Simulation summary

Within PBE+D3(BJ), hexagonal ordered W0.5Mo0.5SSe (P-6m2) is found to have a volume of 18.5 Å³ per atom.
Within GGA-PBEsol, CsCl-type RbCl (+0.5% biaxial strain in the (110) plane) is found to have a lowest optical phonon at the zone centre (negative if imaginary) of 96.90 cm⁻¹ and a mean electronic relative permittivity of 2.742. Experiment gives unstrained RbCl (Fm-3m) an electronic permittivity of 2.19.